Q: What does DD-RSH-CAM give for CoSrO6Br (space group P312) (-1% uniaxial deformation along [0001])?
A: The calculated band gap is 4.70 eV.

Q: What does DFT-r2SCAN give for TiCoAl2 (space group P4/mmm)?
A: The density of states within about 0.2 eV of the Fermi level is 0.685 states/eV per atom, the mean Fermi velocity is 3.346 10⁵ m/s, the Drude plasma energy (mean over directions) is 4.559 eV, the Drude plasma energy (in the basal plane) is 4.487 eV, the Drude plasma energy (along c) is 4.700 eV and the resistivity times mean free path, ρλ (mean over directions) is 10.24 10⁻¹⁶ Ω m².